First-principles data

| formula | symmetry | case | method | remark | result |
|---|---|---|---|---|---|
| trigonal MgHg₂SeTe₂ | P3m1, No. 156 | +1.5% shear strain between [0001] and [11-20] | PET-OMAD-S+D3(BJ) (machine-learned potential) | - | energy relative to the unstrained cell 0.197 meV/atom; shear stress 0.137 GPa |
| B2 CoAl | - | +2.25% uniaxial strain along [001], other dimensions held | PET-MAD-S 1.6 (machine-learned potential) | without LO-TO splitting | top optical phonon 341 cm-1 |